The reaction C6H6N* + H2 → aniline + H* at a full inhibitor layer of aniline (bound by aniline + OH* → C6H6N* + H2O; 4.2 per nm²) on Cu$_{2}$O(100) with 5.6 bridging OH/nm² (model of native copper oxide) (1.43 nm² supercell) was studied in rev-vdW-DF2//r2SCAN+rVV10 (remark: r2SCAN+rVV10 missed its lab check on layers' densities and losses; a higher saddle may lie on the way; a lower path may exist), where its E$_{TS}$ − E(separated reactants) equals 1.51 eV and its maximum activation energy from any minimum along the reaction path equals 1.46 eV.

The reaction [CH3O3S]* + HfCp(NMe2)3 → NMe2* + [CH3O3S]Hf(C5H5)(NMe2)2 (HfCp(NMe2)3 = (cyclopentadienyl)tris(dimethylamido)hafnium) at a full inhibitor layer of methanesulfonic acid (bound by MeSO3H + NH2* → CH3SO3* + NH3; 3.4 per nm²), less one molecule per cell, on NH$_{2}$/NH-terminated amorphous Si$_{3}$N$_{4}$ (4.3 NH$_{2}$/nm², 4.3 NH/nm²) (1.16 nm² supercell) was studied in r2SCAN+rVV10 (remark: not checked against measurements; a higher saddle may lie on the way; an unconfirmed saddle; its edge-sharing tetrahedra may be unusually reactive; one patch of a glass that a learned potential made; the slab has a lower form), where its E$_{TS}$ − E(separated reactants) equals 2.24 eV and its activation energy from the adsorbed state equals 3.20 eV.

The reaction O-H* + MoCl5 → O-MoCl4* + HCl at a full inhibitor layer of tris(dimethylamino)(methyl)silane (bound by SiMe(NMe2)3 + H* → SiC5H15N2* + C2H7N; 1.4 per nm²) on amorphous SiO$_{2}$ with 4.1×10¹⁴ OH/cm² (1.45 nm² supercell) was studied in r2SCAN+rVV10 (remark: not checked against measurements; from a constrained structure, not a true saddle; one patch of a glass that a learned potential made; the slab has a lower form), where its E$_{TS}$ − E(separated reactants) equals -0.16 eV and its change in transition-state energy due to the inhibitor (inhibited − uninhibited, most favorable site on each) equals 0.25 eV.

Within rev-vdW-DF2//r2SCAN+rVV10, the reaction [C4H9O3P]H* + Hf(NMe2)4 → [C4H9O3P]Hf(NMe2)3* + HNMe2 (Hf(NMe2)4 = tetrakis(dimethylamido)hafnium) at a full inhibitor layer of butylphosphonic acid (bound by BuPO3H2 → PC4H10O3* + ½ H2; 5.9 per nm²), less one molecule per cell, on pristine Mo(110) (1.54 nm² supercell) (remark: not checked against measurements; a structure isn't fully relaxed; from a constrained structure, not a true saddle; the reference layer relaxed to a lower form) is found to have an E$_{TS}$ − E(separated reactants) of 3.80 eV and an activation energy from the adsorbed state of 4.29 eV.

Within PBE0-D3(BJ) on r2SCAN+rVV10 geometries, the reaction Si-O + H2O → Si-OH + H-O of one molecule with one Si-O bond in PSG with a 1:8 P:Si atomic ratio (modeled as Si$_{32}$P$_{4}$O$_{74}$) (single site chosen for a low-energy product: bond length 1.65 Å, Si under attack bound to 4 O, departing O bound to 1 P and 1 Si with a bond angle of 130°) (remark: barely checked against measurements; the glass is a bond-switching model; probably about 0.2 eV too low, to judge by coupled cluster on molecules) is found to have a TS energy (relative to the isolated molecule and bare glass) of 0.67 eV and a reaction barrier measured from the molecule's most stable state beside the bond of 1.06 eV.

Within optB88-vdW//r2SCAN+rVV10, the reaction O-H* + Ru(tmm)(CO)3 → O-Ru(CO)3(tmm·H)* (Ru(tmm)(CO)3 = tricarbonyl(trimethylenemethane)ruthenium) at a full inhibitor layer of butanal (bound by butanal + H* → C4H9O*; 3.0 per nm²) on hydroxylated (-111) surface of monoclinic ZrO$_{2}$, with 4.5 bridging OH groups per nm² (1.33 nm² supercell) (remark: not checked against measurements; from a constrained structure, not a true saddle; the true top may be higher) is found to have an E$_{TS}$ − E(separated reactants) of 0.80 eV, an activation energy from the adsorbed state of 1.56 eV and a change in transition-state energy due to the inhibitor (inhibited − uninhibited, most favorable site on each) of 0.68 eV.

The reaction O-H* + RuCpEt(CO)2 → O-Ru(C5H5)(CO)2* + C2H6 (RuCpEt(CO)2 = dicarbonyl(cyclopentadienyl)(ethyl)ruthenium) on amorphous Al2O3 with 7.2 OH per nm² (1.11 nm² cell) was studied in optB88-vdW//r2SCAN+rVV10 (remark: r2SCAN+rVV10 missed its lab check on barriers; one patch of a glass that a learned potential made; the saddle may be that of another motion; the slab has a lower form), where its E$_{TS}$ − E(separated reactants) equals 0.59 eV.

Within optB88-vdW//r2SCAN+rVV10, the reaction [C4H9S]* + Ru(tmm)(CO)3 → [C4H9S]Ru(tmm)(CO)2* + CO (Ru(tmm)(CO)3 = tricarbonyl(trimethylenemethane)ruthenium) at a full inhibitor layer of butanethiol (bound by BuSH → C4H9S* + ½ H2; 6.1 per nm²) on pristine Co(0001) (1.47 nm² supercell) (remark: not checked against measurements; from a constrained structure, not a true saddle) is found to have an E$_{TS}$ − E(separated reactants) of 7.36 eV and an activation energy from the adsorbed state of 7.75 eV.

Within r2SCAN+rVV10, the reaction HfCp(OMe)3 → C8H13HfO3* + H* (by C-H scission; HfCp(OMe)3 = (cyclopentadienyl)trimethoxohafnium) at a full inhibitor layer of butanethiol (bound by BuSH → C4H9S* + ½ H2; 5.7 per nm²) on pristine Ru(0001) (1.57 nm² supercell) (remark: not checked against measurements; from a constrained structure, not a true saddle; the inhibitors move aside, over an unknown barrier) is found to have an E$_{TS}$ − E(separated reactants) of 3.53 eV, an activation energy from the adsorbed state of 4.08 eV and a change in transition-state energy due to the inhibitor (inhibited − uninhibited, most favorable site on each) of 6.01 eV.

The reaction [C2H5O]* + MoO2Cl2 → Cl* + [C2H5O]MoO2Cl at a full inhibitor layer of ethanol (bound by EtOH → C2H5O* + ½ H2; 6.7 per nm²) on TiN(100) (clean surface) (1.78 nm² supercell) was studied in optB88-vdW//r2SCAN+rVV10 (remark: not checked against measurements), where its E$_{TS}$ − E(separated reactants) equals 0.98 eV, its reaction energy from the separated reactants to the adsorbed products equals 0.57 eV and its ΔE, separated reactants → separated products equals 0.80 eV.

Within r2SCAN+rVV10, the reaction Si-N + NH3 → Si-NH2 + H-N of one molecule with one Si-N bond in Si$_{4}$O$_{5}$N$_{2}$ (amorphous) (cleavage of one typical 1.76 Å bond between the attacked Si (bonded to 3 O, 1 N) and N (bonded to 3 Si, at 111° and 119° to the cleaved bond)) (remark: barely checked against measurements; a learned potential made the glass; probably about 0.2 eV too low, to judge by coupled cluster on molecules; a higher saddle may lie on the way) is found to have a TS energy (relative to the isolated molecule and bare glass) of 2.49 eV and a reaction barrier measured from the molecule's most stable state beside the bond of 2.58 eV.

Within rev-vdW-DF2//r2SCAN+rVV10, the reaction [C4H9S]* + HfCl4 → Cl* + [C4H9S]HfCl3 at a full inhibitor layer of butanethiol (bound by BuSH → C4H9S* + ½ H2; 6.1 per nm²) on pristine Cu(111) (1.48 nm² supercell) (remark: not checked against measurements; from a constrained structure, not a true saddle) is found to have an E$_{TS}$ − E(separated reactants) of 3.55 eV and an activation energy from the adsorbed state of 3.83 eV.

Within rev-vdW-DF2 on r2SCAN+rVV10 geometries, the reaction Hf-O + H2O → Hf-OH + H-O of one molecule with one Hf-O bond in HfO$_{2}$ (amorphous) (on average for 3 bonds taken as representative) (remark: barely checked against measurements; a learned potential made the glass; probably about 0.2 eV too low, to judge by coupled cluster on molecules; the search is unsure in glasses with a metal; many such bonds gave no path; at some sites the attacked bond doesn't fully break; at some sites it includes a lasting rearrangement of the glass; at some sites a higher saddle may lie on the way) is found to have a TS energy (relative to the isolated molecule and bare glass) of 2.06 eV.

The reaction Si-N + H2 → Si-H + H-N of one molecule with one Si-N bond in amorphous SiBCN with 8 at.% H (Si$_{28}$B$_{24}$N$_{54}$C$_{8}$H$_{10}$ model) (on average for 3 bonds taken as representative) was studied in r2SCAN+rVV10 (remark: barely checked against measurements; the glass is a bond-switching model; this glass's gap and easiest reactions may be those of defects; probably about 0.2 eV too low, to judge by coupled cluster on molecules; many such bonds gave no path; at some sites the attacked bond doesn't fully break), where its TS energy (relative to the isolated molecule and bare glass) equals 2.63 eV and its reaction barrier measured from the molecule's most stable state beside the bond equals 2.43 eV.

Within rev-vdW-DF2//r2SCAN+rVV10, the reaction Mo(CO)6 → Mo(CO)5* + CO* at a full inhibitor layer of thiophene (bound by thiophene → C4H4S*; 2.7 per nm²) on bare W(110) (1.48 nm² cell) (remark: not checked against measurements; the top may be a constrained point on the way into the layer) is found to have an E$_{TS}$ − E(separated reactants) of 0.40 eV and a change in transition-state energy due to the inhibitor (inhibited − uninhibited, most favorable site on each) of 5.24 eV.

Within PBE0-D3(BJ) on r2SCAN+rVV10 geometries, the reaction Si-O + H2O → Si-OH + H-O of one molecule with one Si-O bond in Na$_{2}$Si$_{2}$O$_{5}$ (amorphous) (one reaction site chosen for a low transition state: 1.57 Å bond, attacked Si 4-fold coordinated by O, leaving O linked to 1 Si and 3 Na, making angles of 119°, 119° and 120° with the bond) (remark: barely checked against measurements; a learned potential made the glass; other bonds change too; probably about 0.2 eV too low, to judge by coupled cluster on molecules; the search is unsure in glasses with a metal; the attacked bond doesn't fully break) is found to have a TS energy (relative to the isolated molecule and bare glass) of 0.08 eV.

The reaction O-H* + HfCl4 → O-HfCl3* + HCl on hydroxylated (0001) surface of wurtzite ZnO with 5.6 bridging OH groups per nm² (1.08 nm² supercell) was studied in ωB97M-V//r2SCAN+rVV10 (remark: r2SCAN+rVV10 missed its lab check on barriers; other bonds change too; the polar slab has an unscreened field), where its E$_{TS}$ − E(separated reactants) equals -2.90 eV and its maximum activation energy from any minimum along the reaction path equals 1.51 eV.

The reaction Si-O + HF → Si-F + H-O of one molecule with one Si-O bond in organosilicate glass (SiCOH) with one methyl group to three Si (modelled as Si30C10O55H30) (at one 1.6 Å bond picked as typical, with the attacked Si bonded to 4 O, and the leaving O to 2 Si at an angle of 164° to the bond) was studied in PBE0-D3(BJ) on r2SCAN+rVV10 geometries (remark: barely checked against measurements; the glass is a bond-switching model; probably about 0.2 eV too low, to judge by coupled cluster on molecules; the highest of 2 saddles; a higher saddle may lie on the way), where its TS energy (relative to the isolated molecule and bare glass) equals 1.12 eV and its reaction barrier measured from the molecule's most stable state beside the bond equals 1.47 eV.

The reaction Si-O + H2O → Si-OH + H-O of one molecule with one Si-O bond in ZrSiO$_{4}$ (amorphous) (attack on the Si of one SiO4 unit, at a 1.62 Å bond selected for a low-lying product, leaving O shared by 1 Si and 2 Zr at 90° and 171° to that bond) was studied in r2SCAN on r2SCAN+rVV10 geometries (remark: barely checked against measurements; a learned potential made the glass; other bonds change too; probably about 0.2 eV too low, to judge by coupled cluster on molecules; the search is unsure in glasses with a metal; the attacked bond doesn't fully break; a higher saddle may lie on the way), where its TS energy (relative to the isolated molecule and bare glass) equals 0.42 eV.

The reaction Si-H + HF → Si-F + H2 of one molecule with one Si-H bond in a-Si:H with 10 at.% H (H$_{12}$Si$_{108}$ model) (lowest located in a site search for this bond type) was studied in PBE0-D3(BJ) on r2SCAN+rVV10 geometries (remark: barely checked against measurements; a learned potential made the glass; some cells of the glass have a lower form; probably about 0.2 eV too low, to judge by coupled cluster on molecules), where its TS energy (relative to the isolated molecule and bare glass) equals 1.06 eV.

Within r2SCAN on r2SCAN+rVV10 geometries, the reaction Si-O + H2O → Si-OH + H-O of one molecule with one Si-O bond in OSG (SiCOH) with two methyl groups per three Si atoms (modeled as Si$_{27}$C$_{18}$O$_{45}$H$_{54}$) (one bond selected for low E$_{TS}$, r = 1.61 Å, CN(attacked Si) = 4 O, CN(leaving O) = 2 Si, θ(Si–O–Si) = 133°) (remark: barely checked against measurements; the glass is a bond-switching model; probably about 0.2 eV too low, to judge by coupled cluster on molecules) is found to have a TS energy (relative to the isolated molecule and bare glass) of 1.09 eV and a reaction barrier measured from the molecule's most stable state beside the bond of 1.14 eV.

The reaction [C4H9O3P]H* + MoO2Cl2 → [C4H9O3P]MoO2Cl* + HCl at a full inhibitor layer of butylphosphonic acid (bound by BuPO3H2 + OH* → PC4H10O3* + H2O; 3.4 per nm²) on amorphous MoO3 with 4.1 OH per nm² (a model of molybdenum's native oxide) (1.46 nm² cell) was studied in ωB97M-V//r2SCAN+rVV10 (remark: not checked against measurements; from a constrained structure, not a true saddle; one patch of a glass that a learned potential made), where its E$_{TS}$ − E(separated reactants) equals -0.25 eV and its activation energy from the adsorbed state equals 0.49 eV.

The reaction MoCl5 → MoCl4* + Cl* at a full inhibitor layer of butanethiol (bound by BuSH + OH* → C4H9S* + H2O; 4.1 per nm²), less one molecule per cell, on model native oxide of W: a-WO$_{3}$, 4.1 OH nm⁻² (1.46 nm² supercell) was studied in rev-vdW-DF2//r2SCAN+rVV10 (remark: not checked against measurements; from a constrained structure, not a true saddle; one patch of a glass that a learned potential made), where its E$_{TS}$ − E(separated reactants) equals 0.23 eV, its activation energy from the adsorbed state equals 1.44 eV and its change in transition-state energy due to the inhibitor (inhibited − uninhibited, most favorable site on each) equals 0.78 eV.